amorphous InGaZnO4 quenched at 270 K/ps, O atom (bonded to 1 In and 3 Zn; 3.37 Å from the defect) at interstitial H (charge -1; as H on metal; nearest metals Zn at 1.7 Å, In at 1.8 Å, Ga at 2.5 Å, Zn at 3.3 Å and Zn at 3.3 Å) by LAK on r2SCAN geometries (remark: such values missed their lab check; a learned potential made the glass; usually not the lowest form at this charge) => oxygen-17 quadrupolar coupling C_Q 2.27 MHz